Calculated properties

With HSE06, we obtain for Al1 Au1 In2 P2 Sb2 (space group No. 1) a calculated smallest direct gap of 1.175 eV and a hole mass (harmonic mean over directions) of 0.442 m_e.

Calculations on Na3 O4 V1 (space group No. 121) with HSE06 yield a calculated smallest direct gap of 5.763 eV.